{"formula": "Si", "case": "Tc interstitial defect, charge -1, spin 1, about Td symmetry, nucleus: Si with 4 Si at 2.35 to 2.36 Å, 5.93 Å from the atom with the most spin, mean of 12 alike", "xc": "HSE06", "remark": "sensitive to the k-mesh", "net spin on the atom (in its Voronoi cell) [electrons]": 0.009, "net s spin on the atom (in its PAW sphere) [electrons]": 0.001, "net p spin on the atom (in its PAW sphere) [electrons]": 0.002}